r2SCAN+rVV10 run on C16H18CdN12O2S2 [P-1] finished: average Bader volume per Cd atom = 14.8 Å^3, average Bader volume per C atom = 9.3 Å^3, average Bader volume per O atom = 18.8 Å^3, average Bader volume per N atom = 15.1 Å^3, average Bader volume per H atom = 4.7 Å^3, average Bader volume per S atom = 29.9 Å^3
r2SCAN+rVV10 run on Rb3Sr2US6 [C2/m] finished: average Bader volume per Rb atom = 28.4 Å^3, average Bader volume per Sr atom = 19.1 Å^3, average Bader volume per U atom = 18.6 Å^3, average Bader volume per S atom = 35.0 Å^3
DFT-r2SCAN run on La2Fe12P7 [Pm] finished: average Bader volume per La atom = 18.6 Å^3, average Bader volume per Fe atom = 11.1 Å^3, average Bader volume per P atom = 16.6 Å^3
r2SCAN+rVV10 run on NaPb2InCl8 [P2/m] finished: average Bader volume per Na atom = 9.6 Å^3, average Bader volume per Pb atom = 24.2 Å^3, average Bader volume per In atom = 13.7 Å^3, average Bader volume per Cl atom = 33.0 Å^3
DFT-r2SCAN run on Sr3AuAl3Si2 [P-62m] finished: average Bader volume per Sr atom = 18.3 Å^3, average Bader volume per Au atom = 35.0 Å^3, average Bader volume per Al atom = 16.7 Å^3, average Bader volume per Si atom = 33.3 Å^3
DFT-r2SCAN run on La3Ag4Sn4 [Immm] finished: average Bader volume per La atom = 24.1 Å^3, average Bader volume per Ag atom = 22.4 Å^3, average Bader volume per Sn atom = 29.3 Å^3
DFT-r2SCAN run on Fe3Ni3Rh2 [Pmmm] finished: average Bader volume per Fe atom = 10.5 Å^3, average Bader volume per Ni atom = 11.4 Å^3, average Bader volume per Rh atom = 15.7 Å^3
r2SCAN+rVV10 run on BPBr6 [Pnma] finished: average Bader volume per B atom = 4.3 Å^3, average Bader volume per P atom = 12.8 Å^3, average Bader volume per Br atom = 35.9 Å^3
DFT-r2SCAN run on Rb3CuF7 [P4/mbm] finished: average Bader volume per Rb atom = 24.8 Å^3, average Bader volume per Cu atom = 6.4 Å^3, average Bader volume per F atom = 14.9 Å^3
DFT-r2SCAN run on Hf2Cu2Ga [P4/mbm] finished: average Bader volume per Hf atom = 14.8 Å^3, average Bader volume per Cu atom = 16.7 Å^3, average Bader volume per Ga atom = 19.0 Å^3
DFT-r2SCAN run on hcp praseodymium finished: average Bader volume per Pr atom = 37.4 Å^3
DFT-r2SCAN run on AgInGa [Pmmm] finished: average Bader volume per Ag atom = 19.1 Å^3, average Bader volume per In atom = 23.2 Å^3, average Bader volume per Ga atom = 19.8 Å^3